Computed values

Task: estimate the r²SCAN result for Nb₄Ni₂In₅ (space group P2/m).
Answer: imaginary part of the interband dielectric function at 3 eV 19 and imaginary part of the interband dielectric function at 5 eV 12